We ran ωB97M-V/SMD//B3LYP-D4 with no outer waters on the aqueous species Ti(C6H5O7)(OH)2(H2O)⁻ (distorted octahedral, singlet, ligand bound by 1 alcohol O and 2 carboxyl O, protonated at carboxyl O; ligand, in any protonation state: citrate) and found that its Wiberg bond order from Ti to the ligand's alcohol O is 0.88, its WBI_min(Ti–O_carboxyl) is 0.30, its highest Ti–O(carboxyl) Wiberg bond order is 0.45, its minimum Ti–OH Wiberg bond order is 0.91, its maximum Ti–OH Wiberg bond index is 0.98 and its WBI(Ti–OH₂) is 0.30.